DFT results

| Compound | Symmetry | Case | Method | Remark | Result |
|---|---|---|---|---|---|
| 4H-SiC | - | C_i-Ti_Si complex, energetically preferred configuration in each charge state | DD-r2SCAN | not checked against measurements | relaxation volume for q = +2, E_F at the VBM 14.5 Å^3; Ω_rel for q = +2 with E_F at the conduction-band minimum 15.5 Å^3; slope of defect formation energy vs. (001) biaxial tensile strain, charge state +2, Fermi level at VBM -631 meV/%; lowest slope of formation energy vs. tensile strain among defect orientations, uniaxial stress along [100], charge +2, Fermi level at the valence band maximum -272 meV/%; max ∂E_form/∂ε for [100] uniaxial stress, tension positive, maximum taken over orientations, charge state q = +2, ε_F = VBM -211 meV/% |
| sapphire (Al2O3) | - | Si_Al-C_O complex, energetically preferred configuration in each charge state | HSE | not checked against measurements | relaxation volume for q = -1, E_F at the VBM 4.9 Å^3; Ω_rel for q = -1 with E_F at the conduction-band minimum -3.3 Å^3; slope of defect formation energy vs. (001) biaxial tensile strain, charge state -1, Fermi level at VBM -219 meV/%; lowest slope of formation energy vs. tensile strain among defect orientations, uniaxial stress along [100], charge -1, Fermi level at the valence band maximum -90 meV/%; max ∂E_form/∂ε for [100] uniaxial stress, tension positive, maximum taken over orientations, charge state q = -1, ε_F = VBM -57 meV/% |
| wurtzite AlN | P63mc | Li on Al's site next to Y on Al's site, in its lowest form at each charge | r²SCAN | not checked against measurements | relaxation volume for q = -2, E_F at the VBM 15.8 Å^3; Ω_rel for q = -2 with E_F at the conduction-band minimum 2.3 Å^3; slope of defect formation energy vs. (001) biaxial tensile strain, charge state -2, Fermi level at VBM -659 meV/%; lowest slope of formation energy vs. tensile strain among defect orientations, uniaxial stress along [100], charge -2, Fermi level at the valence band maximum -244 meV/%; max ∂E_form/∂ε for [100] uniaxial stress, tension positive, maximum taken over orientations, charge state q = -2, ε_F = VBM -231 meV/% |
| wurtzite BeO | - | Li_Be-B_Be complex, energetically preferred configuration in each charge state | HSE | the pair may not be bound; not checked against measurements | relaxation volume for q = -2, E_F at the VBM 11.4 Å^3; Ω_rel for q = -2 with E_F at the conduction-band minimum -4.6 Å^3; slope of defect formation energy vs. (001) biaxial tensile strain, charge state -2, Fermi level at VBM -408 meV/%; lowest slope of formation energy vs. tensile strain among defect orientations, uniaxial stress along [100], charge -2, Fermi level at the valence band maximum -188 meV/%; max ∂E_form/∂ε for [100] uniaxial stress, tension positive, maximum taken over orientations, charge state q = -2, ε_F = VBM -92 meV/% |
| zinc-blende InP | F-43m | H_i-S_P complex, energetically preferred configuration in each charge state | r²SCAN | - | defect relaxation volume for q = 0 5.7 Å^3; strain derivative of the formation energy in charge state 0 under tensile biaxial strain in the (001) plane -22 meV/%; dE_f/dε for uniaxial stress ∥ [110] (ε > 0 in tension, q = 0, min. over orientations) -14 meV/%; strain derivative of the defect formation energy for uniaxial stress along [110] (tensile strain positive), charge state 0, maximum over defect orientations -8 meV/% |
| beta-Ga2O3 | - | Ca_Ga-C_O complex, energetically preferred configuration in each charge state | DD-r2SCAN | not checked against measurements | defect relaxation volume for q = 0 13.6 Å^3 |
| monoclinic ZrO2 | P21/c | C on O's site next to Y on Zr's site, in its lowest form at each charge | DD-r2SCAN | not checked against measurements | relaxation volume for q = +2, E_F at the VBM 1.9 Å^3; Ω_rel for q = +2 with E_F at the conduction-band minimum 2.5 Å^3 |
| zinc-blende GaAs | F-43m | Au_i defect, energetically preferred configuration in each charge state | r²SCAN | - | relaxation volume for q = +1, E_F at the VBM 23.3 Å^3; Ω_rel for q = +1 with E_F at the conduction-band minimum 41.1 Å^3; slope of defect formation energy vs. (001) biaxial tensile strain, charge state +1, Fermi level at VBM -121 meV/%; lowest slope of formation energy vs. tensile strain among defect orientations, uniaxial stress along [110], charge +1, Fermi level at the valence band maximum -67 meV/%; max ∂E_form/∂ε for [110] uniaxial stress, tension positive, maximum taken over orientations, charge state q = +1, ε_F = VBM -52 meV/% |
| bixbyite In2O3 | Ia-3 | N on O's site next to Zr on In's site, in its lowest form at each charge | HSE | the pair may not be bound; not checked against measurements | relaxation volume for q = +2, E_F at the VBM 4.3 Å^3; Ω_rel for q = +2 with E_F at the conduction-band minimum 16.1 Å^3; lowest (most negative or least positive) strain derivative of the formation energy among defect orientations, (001) biaxial tension, charge state +2, Fermi level at the valence band maximum -106 meV/%; maximum dE_f/dε over defect orientations for biaxial tensile strain in the (001) plane, q = +2, E_F at the VBM 33 meV/%; lowest slope of formation energy vs. tensile strain among defect orientations, uniaxial stress along [110], charge +2, Fermi level at the valence band maximum -48 meV/%; max ∂E_form/∂ε for [110] uniaxial stress, tension positive, maximum taken over orientations, charge state q = +2, ε_F = VBM 36 meV/% |
| rock-salt TaC | - | V_Ta-Ni_Ta complex, at the global minimum of its migration energy profile | r²SCAN | a rival form or path lies close; not checked against measurements | V_rel -2.7 Å^3 |
| sphalerite-type CdTe | - | Cu_i defect, at the global minimum of its migration energy profile | GGA-PBEsol | a rival form or path lies close; not checked against measurements | relaxation volume for q = +1, E_F at the VBM 12.3 Å^3; Ω_rel for q = +1 with E_F at the conduction-band minimum 23.6 Å^3 |
| tantalum nitride TaN | P-62m | C_i defect, most stable site, C replaces N and kicks it off its lattice site, C bonded to 5 Ta, displaced N off-lattice | r²SCAN | rough, from a coarse k-mesh | V_rel 7.5 Å^3 |